crystal & space group & case & theory & result \\
\hline
La5IrSb2 & Pnma & - & r2SCAN & crystal density 7.43 g/cm3; energy relative to competing phases -30 meV/atom; atomization energy per atom 5.08 eV per atom; total density of states (TDOS) at E$_{F}$ 0.70 per eV per atom \\
(01$\bar{1}$1)-oriented Mo$_{2}$Al surface & P$\bar{3}$m1 & - & RPBE & adsorption energy of intact N$_{2}$ (RPBE) -0.65 eV \\
Zr2MoPd & Fm-3m & - & r²SCAN+rVV10 & net spin moment 0.00 μB per atom \\
(110)-oriented In$_{2}$Te$_{2}$S surface & Imm2 & - & the study of adsorption in HSE06+D4 (starting from r²SCAN+rVV10's structures) & ΔE$_{ads}$ of O (HSE06-D4) 1.92 eV; ΔE$_{ads}$ of S (HSE06-D4) 0.13 eV; HSE06+D4 adsorption energy difference (O minus S) 1.787 eV \\
(221)-oriented MgRh$_{2}$Sb surface & Fm$\bar{3}$m & - & r2SCAN & surface energy σ 0.98 J/m2 \\
Zr$_{23}$NbN$_{12}$ & Pmm2 & - & r2SCAN & ΔH$_{f}$ -1.36 eV per atom \\
Y$_{2}$(SeO$_{4}$)$_{3}$ & Pbcn & - & HSE06 & net spin moment 0.00 μB per atom \\
Rb$_{4}$AuO$_{4}$ & I4/m & - & TASK & calculated band-gap energy 0.10 eV \\
Ag$_{2}$HgGeTe$_{2}$S$_{2}$ & C2 & neutral V$_{\mathrm{S}}$ center, S-rich & r2SCAN & defect formation enthalpy ΔH$_{f}$ 1.50 eV \\
Cu9In11Se20 & I-4 & (100) surface & r2SCAN & surface energy σ 0.50 J/m2 \\
La16Si11Sb & P-4 & (301) surface & r2SCAN & surface energy σ 0.99 J/m2 \\
YPd6Si4 & P-6m2 & - & r2SCAN & crystal density 8.29 g/cm3; energy relative to competing phases 14 meV/atom; atomization energy per atom 5.11 eV per atom; total density of states (TDOS) at E$_{F}$ 0.37 per eV per atom \\